{"compound": "Sr2Ti2Sb2OF2", "space_group": "I4/mmm", "method": "DFT-r2SCAN", "net spin moment [μB/atom]": 0.00}
{"compound": "ZnCrSF₅", "space_group": "P1", "method": "r2SCAN+U", "net spin moment [μB/atom]": 0.00}